At the BEEF-vdW on rescaled rev-vdW-DF2 geometries level, Ga_Si in PtSi(011) (Si termination, depth 5.1 Å) (axes b < a < c) (remark: the same calculation in rev-vdW-DF2 missed its lab check on pure metals) shows an energy change on replacing one silicon atom with gallium drawn from gaseous GaH3 less 3/2 H2, the removed atom going to solid silicon of -1.60 eV.
According to r²SCAN+rVV10 on rescaled rev-vdW-DF2 geometries, a single Zn dopant replacing a host atom 1.8 Å under the Rh(100) surface (remark: the same calculation in rev-vdW-DF2 missed its lab check on pure metals) has an E_f(Zn_Rh) with respect to solid Zn and Rh of -0.58 eV and an E_seg (vs. equivalent site 3.7 Å deep, negative when this site is preferred) of -0.15 eV.